Computed values

Calculations on an O vacancy (charge +1; the missing O was bonded to 1 In and 3 Zn; nearest metals In at 1.8 Å, Zn at 2.2 Å, Zn at 2.4 Å, Zn at 2.5 Å and Ga at 3.5 Å) in a-InGaZnO4 (cooling rate 270 K/ps) with LAK on r2SCAN geometries (remark: not checked against measurements; a learned potential made the glass; it may ionize in a larger cell; this form is never the stable one in HSE06) yield an In, Ga and H hyperfine-induced ESR width (SD of the full spectrum about its centre) of 345.1 mT, a square root of the second central moment of the full EPR spectrum due to In, Ga and H hyperfine interactions without the nucleus contributing most of 12.9 mT and a normalized participation ratio of the spin density (~170-atom cell) of 0.044. Calculations on interstitial H (charge 0; as H on metal; nearest metals Zn at 1.7 Å, Zn at 2.0 Å, Zn at 3.0 Å, Zn at 3.2 Å and In at 3.3 Å) in a-In–Ga–Zn–O with cation ratio In:Ga:Zn = 1:1:4 with HSE06 on r2SCAN geometries (remark: not checked against measurements; a learned potential made the glass; the structure isn't a minimum in HSE06; this form is never the stable one in HSE06) yield an In, Ga and H hyperfine-induced ESR width (SD of the full spectrum about its centre) of 17.3 mT, a square root of the second central moment of the full EPR spectrum due to In, Ga and H hyperfine interactions without the nucleus contributing most of 3.1 mT and a normalized participation ratio of the spin density (~160-atom cell) of 0.036. Calculations on an O vacancy (charge +1; the missing O was bonded to 2 Ga and 1 Zn; nearest metals Ga at 1.8 Å, Zn at 2.2 Å, Ga at 2.9 Å, Zn at 2.9 Å and Ga at 3.2 Å) in amorphous Ga-Zn oxide (Ga:Zn = 1:1) with HSE06 on r2SCAN geometries (remark: not checked against measurements; a learned potential made the glass; this form is never the stable one in HSE06) yield an In, Ga and H hyperfine-induced ESR width (SD of the full spectrum about its centre) of 110.1 mT, a square root of the second central moment of the full EPR spectrum due to In, Ga and H hyperfine interactions without the nucleus contributing most of 2.0 mT and a normalized participation ratio of the spin density (~160-atom cell) of 0.024. Calculations on an O vacancy (charge +1; the missing O was bonded to 1 Ga and 3 Zn; nearest metals Zn at 2.0 Å, Zn at 2.1 Å, Zn at 2.3 Å, Zn at 3.0 Å and Ga at 3.0 Å) in Ga-Zn-O in the amorphous phase (Ga:Zn at. ratio 1:2) with r2SCAN (remark: not checked against measurements; a learned potential made the glass; this form is never the stable one in HSE06) yield an In, Ga and H hyperfine-induced ESR width (SD of the full spectrum about its centre) of 1.6 mT, a square root of the second central moment of the full EPR spectrum due to In, Ga and H hyperfine interactions without the nucleus contributing most of 0.8 mT and a normalized participation ratio of the spin density (~160-atom cell) of 0.069. With LAK on r2SCAN geometries, we obtain for an O vacancy holding one H (charge 0; as H on metal; the missing O was bonded to 1 In and 3 Zn; nearest metals Zn at 1.7 Å, In at 1.9 Å, Zn at 2.1 Å, Zn at 2.6 Å and Zn at 3.5 Å) in a-In–Ga–Zn–O with cation ratio In:Ga:Zn = 1:1:2 (remark: not checked against measurements; a learned potential made the glass; it may ionize in a larger cell; this form is never the stable one in HSE06) an In, Ga and H hyperfine-induced ESR width (SD of the full spectrum about its centre) of 640.2 mT, a square root of the second central moment of the full EPR spectrum due to In, Ga and H hyperfine interactions without the nucleus contributing most of 17.6 mT and a normalized participation ratio of the spin density (~160-atom cell) of 0.035. With LAK on r2SCAN geometries, we obtain for an O vacancy holding two H (charge +1; as H2; the missing O was bonded to 1 In and 2 Ga; nearest metals Ga at 1.9 Å, Ga at 2.2 Å, In at 2.4 Å, Ga at 3.3 Å and Ga at 3.6 Å) in In-Ga-O in the amorphous phase (In:Ga at. ratio 1:5) (remark: not checked against measurements; a learned potential made the glass; this form is never the stable one in HSE06) an In, Ga and H hyperfine-induced ESR width (SD of the full spectrum about its centre) of 59.6 mT, a square root of the second central moment of the full EPR spectrum due to In, Ga and H hyperfine interactions without the nucleus contributing most of 25.0 mT and a normalized participation ratio of the spin density (~180-atom cell) of 0.045. With HSE06 on r2SCAN geometries, we obtain for an O vacancy (charge +1; the missing O was bonded to 2 In and 1 Zn; nearest metals In at 2.0 Å, Zn at 2.1 Å, In at 2.2 Å, Ga at 3.5 Å and In at 3.5 Å) in a-In–Ga–Zn–O with cation ratio In:Ga:Zn = 4:2:3 (remark: not checked against measurements; a learned potential made the glass; it may ionize in a larger cell; this form is never the stable one in HSE06) an In, Ga and H hyperfine-induced ESR width (SD of the full spectrum about its centre) of 381.0 mT, a square root of the second central moment of the full EPR spectrum due to In, Ga and H hyperfine interactions without the nucleus contributing most of 122.9 mT and a normalized participation ratio of the spin density (~170-atom cell) of 0.048. With HSE06 on r2SCAN geometries, we obtain for interstitial H (charge 0; as H on metal; nearest metals Zn at 1.7 Å, In at 2.2 Å, In at 2.8 Å, In at 3.0 Å and Ga at 3.2 Å) in a-In–Ga–Zn–O with cation ratio In:Ga:Zn = 10:1:1 (remark: not checked against measurements; a learned potential made the glass; the structure isn't a minimum in HSE06; this form is never the stable one in HSE06) an In, Ga and H hyperfine-induced ESR width (SD of the full spectrum about its centre) of 25.3 mT, a square root of the second central moment of the full EPR spectrum due to In, Ga and H hyperfine interactions without the nucleus contributing most of 19.5 mT and a normalized participation ratio of the spin density (~180-atom cell) of 0.033. Calculations on an O vacancy (charge +1; the missing O was bonded to 1 In and 2 Zn; nearest metals In at 2.0 Å, Zn at 2.5 Å, Zn at 2.9 Å, Zn at 2.9 Å and Zn at 3.0 Å) in a-In–Ga–Zn–O with cation ratio In:Ga:Zn = 1:3:6 with r2SCAN (remark: not checked against measurements; a learned potential made the glass; it may ionize in a larger cell; this form is never the stable one in HSE06) yield an In, Ga and H hyperfine-induced ESR width (SD of the full spectrum about its centre) of 587.7 mT, a square root of the second central moment of the full EPR spectrum due to In, Ga and H hyperfine interactions without the nucleus contributing most of 28.2 mT and a normalized participation ratio of the spin density (~150-atom cell) of 0.036. With r2SCAN, we obtain for an O vacancy (charge +1; the missing O was bonded to 2 In and 2 Zn; nearest metals In at 2.1 Å, Zn at 2.2 Å, In at 2.3 Å, Zn at 2.5 Å and Zn at 3.5 Å) in a-In–Ga–Zn–O with cation ratio In:Ga:Zn = 2:1:1 (remark: not checked against measurements; a learned potential made the glass; it may ionize in a larger cell; this form is never the stable one in HSE06) an In, Ga and H hyperfine-induced ESR width (SD of the full spectrum about its centre) of 196.3 mT, a square root of the second central moment of the full EPR spectrum due to In, Ga and H hyperfine interactions without the nucleus contributing most of 83.9 mT and a normalized participation ratio of the spin density (~170-atom cell) of 0.095. With LAK on r2SCAN geometries, we obtain for interstitial H (charge 0; as H on metal; nearest metals Ga at 1.8 Å, Ga at 1.9 Å, Ga at 2.4 Å, Ga at 2.9 Å and Ga at 3.0 Å) in amorphous form of Ga2O3 (remark: not checked against measurements; a learned potential made the glass; the structure isn't a minimum in HSE06; this form is never the stable one in HSE06) an In, Ga and H hyperfine-induced ESR width (SD of the full spectrum about its centre) of 16.5 mT, a square root of the second central moment of the full EPR spectrum due to In, Ga and H hyperfine interactions without the nucleus contributing most of 6.0 mT and a normalized participation ratio of the spin density (~180-atom cell) of 0.028. Calculations on an O vacancy holding one H (charge 0; as H on metal; the missing O was bonded to 3 Ga; nearest metals Ga at 1.5 Å, Ga at 2.0 Å, Ga at 2.7 Å, Zn at 2.8 Å and Zn at 3.4 Å) in Ga-Zn-O in the amorphous phase (Ga:Zn at. ratio 2:1) with r2SCAN (remark: not checked against measurements; a learned potential made the glass; this form is never the stable one in HSE06) yield an In, Ga and H hyperfine-induced ESR width (SD of the full spectrum about its centre) of 42.4 mT, a square root of the second central moment of the full EPR spectrum due to In, Ga and H hyperfine interactions without the nucleus contributing most of 4.4 mT and a normalized participation ratio of the spin density (~170-atom cell) of 0.041. With HSE06 on r2SCAN geometries, we obtain for interstitial H (charge 0; as H on metal; nearest metals Ga at 2.1 Å, Ga at 2.5 Å, In at 2.5 Å, Ga at 2.6 Å and Ga at 3.1 Å) in In-Ga-O in the amorphous phase (In:Ga at. ratio 1:2) (remark: not checked against measurements; a learned potential made the glass; this form is never the stable one in HSE06) an In, Ga and H hyperfine-induced ESR width (SD of the full spectrum about its centre) of 25.3 mT, a square root of the second central moment of the full EPR spectrum due to In, Ga and H hyperfine interactions without the nucleus contributing most of 11.9 mT and a normalized participation ratio of the spin density (~180-atom cell) of 0.020. Calculations on an O vacancy (charge +1; the missing O was bonded to 2 Ga and 1 Zn; nearest metals Ga at 1.7 Å, Zn at 2.0 Å, Ga at 2.6 Å, Zn at 3.4 Å and Ga at 3.5 Å) in a-In–Ga–Zn–O with cation ratio In:Ga:Zn = 1:2:1 with r2SCAN (remark: not checked against measurements; a learned potential made the glass; this form is never the stable one in HSE06) yield an In, Ga and H hyperfine-induced ESR width (SD of the full spectrum about its centre) of 134.9 mT, a square root of the second central moment of the full EPR spectrum due to In, Ga and H hyperfine interactions without the nucleus contributing most of 7.5 mT and a normalized participation ratio of the spin density (~170-atom cell) of 0.022. Calculations on an O vacancy holding one H (charge 0; as H on metal; the missing O was bonded to 1 In, 1 Ga and 2 Zn; nearest metals Ga at 1.6 Å, Zn at 1.9 Å, In at 2.6 Å, Zn at 2.6 Å and Zn at 3.6 Å) in amorphous In-Ga-Zn oxide (In:Ga:Zn = 1:3:2) with LAK on r2SCAN geometries (remark: not checked against measurements; a learned potential made the glass; it may ionize in a larger cell; this form is never the stable one in HSE06) yield an In, Ga and H hyperfine-induced ESR width (SD of the full spectrum about its centre) of 186.2 mT, a square root of the second central moment of the full EPR spectrum due to In, Ga and H hyperfine interactions without the nucleus contributing most of 4.9 mT and a normalized participation ratio of the spin density (~170-atom cell) of 0.043. With HSE06 on r2SCAN geometries, we obtain for interstitial H (charge 0; as H on metal; nearest metals Zn at 1.8 Å, Zn at 1.9 Å, Zn at 2.4 Å, In at 2.6 Å and In at 2.9 Å) in amorphous In-Zn oxide (In:Zn = 2:1) (remark: not checked against measurements; a learned potential made the glass; the structure isn't a minimum in HSE06; this form is never the stable one in HSE06) an In, Ga and H hyperfine-induced ESR width (SD of the full spectrum about its centre) of 18.5 mT, a square root of the second central moment of the full EPR spectrum due to In, Ga and H hyperfine interactions without the nucleus contributing most of 8.8 mT and a normalized participation ratio of the spin density (~170-atom cell) of 0.035. Calculations on an O vacancy (charge +1; the missing O was bonded to 1 Ga and 3 Zn; nearest metals Ga at 1.7 Å, Zn at 1.8 Å, Zn at 2.8 Å, Zn at 2.8 Å and Zn at 3.1 Å) in Ga-Zn-O in the amorphous phase (Ga:Zn at. ratio 1:5) with HSE06 on r2SCAN geometries (remark: not checked against measurements; a learned potential made the glass; this form is never the stable one in HSE06) yield an In, Ga and H hyperfine-induced ESR width (SD of the full spectrum about its centre) of 57.7 mT, a square root of the second central moment of the full EPR spectrum due to In, Ga and H hyperfine interactions without the nucleus contributing most of 0.3 mT and a normalized participation ratio of the spin density (~150-atom cell) of 0.047. With LAK on r2SCAN geometries, we obtain for an O vacancy holding one H (charge 0; as H on metal; the missing O was bonded to 1 In and 3 Zn; nearest metals Zn at 1.9 Å, Zn at 2.0 Å, In at 2.2 Å, Zn at 2.2 Å and Zn at 3.1 Å) in a-In–Ga–Zn–O with cation ratio In:Ga:Zn = 5:1:6 (remark: not checked against measurements; a learned potential made the glass; it may ionize in a larger cell; this form is never the stable one in HSE06) an In, Ga and H hyperfine-induced ESR width (SD of the full spectrum about its centre) of 36.4 mT, a square root of the second central moment of the full EPR spectrum due to In, Ga and H hyperfine interactions without the nucleus contributing most of 26.6 mT and a normalized participation ratio of the spin density (~160-atom cell) of 0.096. Calculations on an O vacancy (charge +1; the missing O was bonded to 3 Ga; nearest metals Ga at 1.6 Å, Ga at 2.7 Å, Ga at 2.8 Å, Ga at 3.1 Å and Ga at 3.4 Å) in Ga-Zn-O in the amorphous phase (Ga:Zn at. ratio 5:1) with r2SCAN (remark: not checked against measurements; a learned potential made the glass; this form is never the stable one in HSE06) yield an In, Ga and H hyperfine-induced ESR width (SD of the full spectrum about its centre) of 158.5 mT, a square root of the second central moment of the full EPR spectrum due to In, Ga and H hyperfine interactions without the nucleus contributing most of 4.7 mT and a normalized participation ratio of the spin density (~170-atom cell) of 0.019. Calculations on an O vacancy holding one H (charge 0; as H on metal; the missing O was bonded to 2 In and 2 Ga; nearest metals Ga at 1.9 Å, Ga at 2.1 Å, In at 2.2 Å, In at 2.6 Å and Ga at 3.4 Å) in In-Ga-O in the amorphous phase (In:Ga at. ratio 2:1) with HSE06 on r2SCAN geometries (remark: not checked against measurements; a learned potential made the glass; it may ionize in a larger cell; this form is never the stable one in HSE06) yield an In, Ga and H hyperfine-induced ESR width (SD of the full spectrum about its centre) of 492.6 mT, a square root of the second central moment of the full EPR spectrum due to In, Ga and H hyperfine interactions without the nucleus contributing most of 31.3 mT and a normalized participation ratio of the spin density (~180-atom cell) of 0.034. With r2SCAN, we obtain for an O vacancy (charge +1; the missing O was bonded to 4 In; nearest metals In at 1.9 Å, In at 2.1 Å, In at 2.5 Å, Zn at 2.9 Å and In at 2.9 Å) in In-Zn-O in the amorphous phase (In:Zn at. ratio 1:2) (remark: not checked against measurements; a learned potential made the glass; it may ionize in a larger cell; this form is never the stable one in HSE06) an In, Ga and H hyperfine-induced ESR width (SD of the full spectrum about its centre) of 213.6 mT, a square root of the second central moment of the full EPR spectrum due to In, Ga and H hyperfine interactions without the nucleus contributing most of 96.8 mT and a normalized participation ratio of the spin density (~160-atom cell) of 0.081. Calculations on an O vacancy (charge +1; the missing O was bonded to 3 Ga and 1 Zn; nearest metals Ga at 1.7 Å, Ga at 2.0 Å, Ga at 2.4 Å, Zn at 2.6 Å and Ga at 3.6 Å) in a-In–Ga–Zn–O with cation ratio In:Ga:Zn = 1:4:1 with LAK on r2SCAN geometries (remark: not checked against measurements; a learned potential made the glass; this form is never the stable one in HSE06) yield an In, Ga and H hyperfine-induced ESR width (SD of the full spectrum about its centre) of 74.9 mT, a square root of the second central moment of the full EPR spectrum due to In, Ga and H hyperfine interactions without the nucleus contributing most of 20.1 mT and a normalized participation ratio of the spin density (~170-atom cell) of 0.040.